Simulation summary

According to RPBE//rev-vdW-DF2, CHCC(ads) → CCC(ads) + H(ads) on Al/Cu-terminated η2-CuAl(001) in the b < c < a axis setting (remark: not checked against measurements) has a surface reaction energy ΔE, each adsorbate in its own cell of 1.54 eV.

According to B3LYP-D4/C-PCM, the first activated complex formed when an aqueous OH⁻ ion breaks the silicon–oxygen bond of the SiO₂ model compound Si(OH)₂F-OSiH₃ (6 further explicit waters, etchant at 1 mol/L, associative path; at this point: Si-O forms) has a distance between the central Si and the leaving O of 1.657 Å, a magnitude of the unstable-mode frequency of 112 cm^-1, a bond-forming Si–O distance of 2.201 Å and a bond angle between the attacking and departing groups of 81 degrees.

According to r²SCAN+rVV10, the reaction Ni(tfac)2* + 2 H* (on O) → Ni vacancy holding 2 H + Ni(tfac)2(g) (tfac = trifluoroacetylacetonate) at a top Ni atom (originally bonded to 5 O) on pristine NiO(100) surface (1.38 nm^2 surface supercell) (remark: not checked against measurements; another spin state is close in energy; crowded by its periodic images) has a desorption energy of the volatile etch product of 3.24 eV.

According to hybrid DFT (HSE06), a pair made of a S atom occupying a N lattice site and a B atom occupying an Al lattice site (S_N–B_Al) in wurtzite AlN (charge 0, spin 1/2, about Cs symmetry, nucleus: Al with 4 N at 1.88 to 1.92 Å, 2.49 Å from the atom with the most spin, mean of 2 alike) (remark: this charge is never the stable one; the isotropic part lacks core polarization) has a principal ²⁷Al hyperfine coupling of smallest magnitude of 0.77 MHz, an intermediate-magnitude principal component of A(²⁷Al) of -15.4 MHz and a principal ²⁷Al hyperfine coupling of largest magnitude of -15.7 MHz.

At the r²SCAN on r²SCAN+rVV10 geometries level, an F atom (bonded to C; one of 2 alike) of intact adsorbed CHF3 on clean anatase TiO₂(101) (surface coverage 0.86 nm⁻²) shows a Bader charge on F in the ground state of -0.66 e, a net Bader charge of the core-ionized fluorine atom, core-hole charge included of 0.08 e and a change in adsorbate Bader electron population from the ground state to the core-hole state (overestimates electron transfer) of 0.06.

At the ωB97M-V/C-PCM//B3LYP-D4 level, the oxidation of the Ge–Ge bond in the Ge model cluster Ge(OH)F₂-GeH₃ by aqueous H₂O₂ (reactants plus 3 explicit H2O, etchant conc. 1 M, multistep oxidative route) (remark: this method missed its lab check; B3LYP-D4 and ωB97M-V disagree, so the saddle may be misplaced; a lower path may exist; ωB97M-V's barriers for Ge and SiGe are far above those from measured etch rates) shows an activation free energy at 25 °C (largest rise from the reactants or any earlier minimum) of 106.1 kJ mol⁻¹ and a decadic logarithm of the Eyring–Polanyi rate per bond in s⁻¹ at 25 °C with etchant at 1 mol dm⁻³ of -5.8.

According to harmonic transition-state theory on RPBE//rev-vdW-DF2, the reaction TiBr4* → TiBr3* + Br* on Al-terminated γ-TiAl(110) precovered with 6.6 C2H5 per nm² (cell cross-section 1.37 nm^2) (remark: the surface itself rearranges; may include the slab's own magnetism; the program warned about an electronic state; the barrier may be too high, as the path starts above the reactants' lowest state; the layer rearranges into a higher form than its reference, and a lower one may exist; may include a further rebuilding of the surface; may be too fast, as any rise to the separated fragments isn't counted; the reactant is unbound in this method, so this means little) has a log10 of the forward rate coefficient in s⁻¹ at 200 °C of -19.3, a log10 of the forward rate coefficient in s⁻¹ at 300 °C of -13.8 and a log10 of the forward rate coefficient in s⁻¹ at 400 °C of -9.9.

At the DFT (r2SCAN) level, Ga-substituted wurtzite ZnO (cation-site fraction 12.5%) with compensating cation vacancies (cation-site fraction 6.25%) (fully relaxed, single Zn₃₉Ga₆O₄₈ SQS) (remark: the same calculation in r2SCAN+rVV10 missed its lab check) shows an ε∞ (E ⊥ c) of 4.07 and an electronic dielectric constant along [0001] of 4.13.

At the r²SCAN on HSE06 geometries level, a pair made of an O atom occupying an As lattice site and a Be atom occupying a Ga lattice site (O_As–Be_Ga) in zinc-blende GaAs (charge -1, spin 1/2, about Cs symmetry, nucleus: As with 4 Ga at 2.44 to 2.46 Å, 2.46 Å from the atom with the most spin) (remark: this charge is never the stable one; the isotropic part lacks core polarization; in a test radical the isotropic part was over 25% off the all-electron value) shows a ⁷⁵As isotropic hyperfine coupling constant a_iso of 103 MHz and a ⁷⁵As anisotropic hyperfine constant b (A∥ = a + 2b) of 18.7 MHz.

According to TASK on r²SCAN geometries, bulk AlSb (F-43m) in which 1.56% of the aluminum sites are occupied by silicon (impurity density 2.7×10²⁰ cm⁻³) (periodically repeated neutral impurity, at the pure host's r2SCAN+rVV10 lattice constants, SOC not included) (remark: not checked against measurements; the conduction band edge is ill-defined) has a doping-induced shift ΔE of the lowest sublevel of the split CB edge for minority-spin electrons of -0.148 eV, a spectral weight of the lowest component of the split conduction band minimum in the minority-spin channel of 24 %, a shift of the second-lowest minority-spin CBM-derived level upon doping of 0.020 eV and a spectral weight of the second-lowest CBM-derived level (minority spin) of 73 %.

At the level of a mean-field microkinetic model on optB88-vdW//rev-vdW-DF2 (worse than guessing on published processes), thermal atomic layer deposition of Cu on Cu(111) using [Cu(Me-amd)]2 followed by O₃ (doses: 10 Pa for 2 s then 100 Pa for 10 s, with 5 s purges, Me-amd: N,N'-dimethylacetamidinate) (remark: this model missed its lab check; the growth of metal is probably false, as such processes give oxides; the precursor already loosens a ligand as it lands; the model has no sink for the precursor's carbon, so any that stays limits growth; saturation is unsure, as dense layers rebuild the surface; unlimited, CVD-like growth from an endless supply of gas) shows a net GPC (Cu, 200 °C) of 37 atoms/nm², a net GPC (Cu, 300 °C) of 5600 atoms/nm² and a net GPC (Cu, 400 °C) of 160000 atoms/nm².

According to DFT (r2SCAN), Pca2₁ Hf₀.₅Zr₀.₅O₂ with 6.25% Sn on the cation sites (film orientation (001), biaxial strain 0%, one Hf₁₅Zr₁₅Sn₂O₆₄ SQS, switching path: uniform, polar ↔ spacer layer swap) (remark: not checked against measurements) has a ferroelectric switching barrier of 58.1 meV per formula unit, a relative energy of the reversed state (initial state = 0, dopants not redistributed) of 0.1 meV per formula unit and a spontaneous polarization Ps (half the switched charge along c) of 49.4 μC/cm2.